Calculated properties

Calculations on α-ZnP2O6 with r²SCAN yield a density ρ of 3.63 g/cm3, a decomposition energy (negative if stable) of -35 meV/atom and an energy of cohesion of 5.03 eV/atom. Experimentally, ZnP2O6 (amorphous) has a density of 2.88 g/cm³ (melt-quenched glass). With r²SCAN+rVV10, we obtain for CsY3Cu2Te6 [C2/m] a density ρ of 5.53 g/cm3, a decomposition energy (negative if stable) of 11 meV/atom and an energy of cohesion of 4.35 eV/atom. Calculations on Hf3PSe3 [I4_132] with r²SCAN+rVV10 yield a density ρ of 9.10 g/cm3, a decomposition energy (negative if stable) of -32 meV/atom and an energy of cohesion of 6.03 eV/atom. Calculations on TiAl2 [Cmmm] with r²SCAN yield a density ρ of 3.59 g/cm3, a decomposition energy (negative if stable) of -17 meV/atom, an energy of cohesion of 4.42 eV/atom and a density of states at the Fermi level of 0.36 per eV per atom. Experiment gives TiAl2 (I41/amd) a density of 3.512 g/cm³ (X-ray density).